{"compound": "MgMoO₄", "space_group": "Cmcm", "system": "holes", "method": "HSE06 + spin-orbit coupling", "(S²σ/τ)_max at T = 300 K [×10¹⁰ W/(m K² s)]": 7.0, "(S²σ/τ)_max at T = 600 K [×10¹⁰ W/(m K² s)]": 19, "(S²σ/τ)_max at T = 900 K [×10¹⁰ W/(m K² s)]": 28}